First-principles data

TiCoSi4 (space group R-3m), (11-20) surface, 9.0 Å film by DFT-r2SCAN -> mean distance to the nearest neighbour 2.298 Å, distance between the film's outermost nuclei 7.245 Å, shortest distance between two atoms 2.223 Å
TiWCu, (100) film, about 8 Å thick (on the ordered crystal's own axes), with Ni for the outermost Cu by DFT-HSE06 -> calculated band gap 0.00 eV